First-principles data

PBE run on Co2Pd, slab cut parallel to the (001) plane, ≈12-Å-thick layer, film plane {110} in the underlying cubic frame finished: density of states within about 0.2 eV of the Fermi level = 1.088 states/eV per atom, spin polarisation near the Fermi level = -73.89 %, largest spin moment on one atom = 2.002 μB
PBEsol run on (10-11)-oriented CaCd2Sb2 surface (P-3m1, no. 164), 7.1 Å thick film finished: ionization potential = 4.57 eV